Computed values

r2SCAN gives Mg8Al3 (P-1) a nearest neighbours (Mg–Al) of 2.81 Å. r²SCAN+rVV10 gives Sr2Sn2As2P (C2/m, monoclinic) a nearest neighbours (Sn–P) of 2.63 Å, a nearest neighbours (Sn–As) of 2.67 Å and a nearest neighbours (Sr–P) of 3.06 Å. r2SCAN gives RbNi(CN)2Cl (I4/mmm, tetragonal) a nearest neighbours (C–N) of 1.16 Å, a nearest neighbours (Ni–C) of 1.82 Å, a nearest neighbours (Ni–N) of 2.00 Å, a nearest neighbours (Ni–Cl) of 2.47 Å and a nearest neighbours (Rb–Cl) of 3.54 Å. r²SCAN+U predicts that Rb2UIBr5 (Cm, monoclinic) has a nearest neighbours (U–Br) of 2.78 Å, a nearest neighbours (U–I) of 3.04 Å and a nearest neighbours (Rb–Br) of 3.54 Å. r²SCAN+rVV10 gives C16H18N4Na2O12V2 (P-1) a nearest neighbours (O–H) of 0.97 Å, a nearest neighbours (C–H) of 1.08 Å, a nearest neighbours (C–N) of 1.30 Å, a nearest neighbours (C–O) of 1.30 Å, a nearest neighbours (C–C) of 1.38 Å and a nearest neighbours (V–O) of 1.62 Å. r2SCAN gives Sc2RuIr (P4/mmm) a nearest neighbours (Sc–Ir) of 2.77 Å and a nearest neighbours (Sc–Ru) of 2.77 Å. r2SCAN gives HfNi5Si (P4/mmm) a nearest neighbours (Ni–Si) of 2.28 Å and a nearest neighbours (Hf–Ni) of 2.61 Å. r2SCAN predicts that SrPt2Ge2 (P4/nmm, tetragonal) has a nearest neighbours (Pt–Ge) of 2.53 Å and a nearest neighbours (Sr–Ge) of 3.32 Å. r²SCAN+U gives Tl4V3F10 (I4/mmm, tetragonal) a nearest neighbours (V–F) of 2.06 Å and a nearest neighbours (Tl–F) of 2.80 Å. r²SCAN+rVV10 gives Na3LaSc2Te6 (C2/m) a nearest neighbours (Sc–Te) of 2.96 Å, a nearest neighbours (Na–Te) of 3.09 Å and a nearest neighbours (La–Te) of 3.18 Å. r2SCAN gives Ba2Au5Ga4 (Fmmm, orthorhombic) a nearest neighbours (Au–Ga) of 2.59 Å and a nearest neighbours (Ba–Au) of 3.57 Å. r²SCAN+rVV10 gives Cs2AgAmI6 (Fm-3m, cubic) a nearest neighbours (Ag–I) of 2.97 Å, a nearest neighbours (Am–I) of 3.06 Å and a nearest neighbours (Cs–I) of 4.26 Å. r2SCAN predicts that Fe3Zn10 (Fmm2, orthorhombic) has a nearest neighbours (Fe–Fe) of 2.50 Å, a nearest neighbours (Fe–Zn) of 2.52 Å and a nearest neighbours (Zn–Zn) of 2.55 Å. r²SCAN+rVV10 gives C18H13N3O3 (P-1, triclinic) a nearest neighbours (H–O) of 1.02 Å, a nearest neighbours (C–H) of 1.08 Å, a nearest neighbours (O–N) of 1.23 Å, a nearest neighbours (C–N) of 1.29 Å, a nearest neighbours (C–O) of 1.33 Å and a nearest neighbours (C–C) of 1.37 Å. r2SCAN gives BaSrAu10 (Pmmm, orthorhombic) a nearest neighbours (Au–Au) of 2.80 Å, a nearest neighbours (Sr–Au) of 3.25 Å and a nearest neighbours (Ba–Au) of 3.34 Å. r2SCAN gives MgAg6Zn5 (Cmmm, orthorhombic) a nearest neighbours (Ag–Zn) of 2.68 Å and a nearest neighbours (Mg–Ag) of 2.77 Å. r2SCAN predicts that BaIrSn2 (Cmcm, orthorhombic) has a nearest neighbours (Ir–Sn) of 2.74 Å and a nearest neighbours (Ba–Ir) of 3.43 Å. r2SCAN gives BaSr6Mg (Amm2, orthorhombic) a nearest neighbours (Sr–Mg) of 3.68 Å, a nearest neighbours (Sr–Sr) of 4.01 Å and a nearest neighbours (Ba–Mg) of 4.05 Å. r²SCAN+rVV10 gives CsRb4P4 (C2/m, monoclinic) a nearest neighbours (P–P) of 2.18 Å, a nearest neighbours (Rb–P) of 3.43 Å and a nearest neighbours (Cs–Rb) of 3.71 Å. r²SCAN+rVV10 gives C11H8N2 (Cc) a nearest neighbours (H–N) of 1.04 Å, a nearest neighbours (C–H) of 1.08 Å, a nearest neighbours (C–N) of 1.33 Å and a nearest neighbours (C–C) of 1.38 Å. r²SCAN+U+rVV10 gives Cs2Ag2MnBr6 (R-3m) a nearest neighbours (Ag–Br) of 2.57 Å, a nearest neighbours (Mn–Br) of 2.68 Å and a nearest neighbours (Cs–Ag) of 3.63 Å. r²SCAN+rVV10 predicts that NaTl2YCl6 (P21/c) has a nearest neighbours (Y–Cl) of 2.63 Å, a nearest neighbours (Na–Cl) of 2.72 Å and a nearest neighbours (Tl–Cl) of 3.17 Å. r²SCAN+rVV10 gives Rb3SnBr6 (R-3, rhombohedral) a nearest neighbours (Sn–Br) of 2.63 Å and a nearest neighbours (Rb–Br) of 3.34 Å. r2SCAN predicts that La2Pt6BSb (Cm) has a nearest neighbours (Pt–B) of 2.10 Å, a nearest neighbours (Pt–Sb) of 2.58 Å and a nearest neighbours (La–Pt) of 2.91 Å.